c-CH2CH2CH2CH2CH2CH2/Mo(111) was studied in r2SCAN+rVV10//rev-vdW-DF2 (remark: the same calculation in rev-vdW-DF2 missed its lab check on binding energies), where its ΔG_ads (harmonic approximation, 200 °C, 10 Pa) equals 0.33 eV, its ΔG_ads (harmonic approximation, 300 °C, 10 Pa) equals 0.55 eV and its ΔG_ads (harmonic approximation, 400 °C, 10 Pa) equals 0.77 eV.